the aqueous conversion of [Ge(C6H4O2)2(H2O)2] (octahedral, singlet, ligand bound by 4 phenolic O) to [Ge(C6H4O2)(C6H5O2)(OH)(H2O)] (trigonal bipyramidal, singlet, ligand bound by 3 phenolic O, protonated at phenolic O) (balanced by liquid water; ligand, in any protonation state: catecholate) was studied in ωB97M-V/SMD//B3LYP-D4 with no outer waters (remark: not checked against measurements), where its standard Gibbs free energy change at 25 °C equals 11.7 kJ mol⁻¹.

Within r²SCAN on r²SCAN+rVV10 geometries, a surface Ir atom (bonded to O and 9 Ir, and to O of the adsorbate; 1.1 Å below the adsorbate-free surface's top heavy atom; one of 2 alike) beside intact adsorbed O3 on Ir(111) with a quarter monolayer of O adsorbed at fcc hollows in a (2×2) pattern (adsorbate coverage of 0.98 per nm²) (remark: at best metastable, as a reacted form is lower) is found to have a ground-state q_Bader(Ir) of 0.40 e and a Bader charge of Ir with the core hole (hole charge included) of 0.22 e.